Task: estimate the PET-OMat-S (machine-learned potential) result for Zn₂Ni₇CoLa₂ (space group P-6m2).
Answer: Voigt–Reuss–Hill shear modulus 53.06 GPa, polycrystalline Young's modulus (Hill) 139.0 GPa, c11 180.2 GPa, c12 90.50 GPa, c13 79.76 GPa and c33 239.2 GPa